orthorhombic YScB4C2 (Immm, #71); DFT-r2SCAN; heat of formation: -0.49 eV per atom
Tl2WO4 (F-43m); DFT-HSE06; computed energy gap: 3.38 eV